Simulation summary

La2Pd5Pt7Sb2 in Fmm2 was studied in MS1 (remark: doubtful: it includes the strain energy of another functional's geometry), where its energy of mixing from LaPd6Sb and LaPt6Sb in the P4/mmm structure equals -21.39 meV/atom.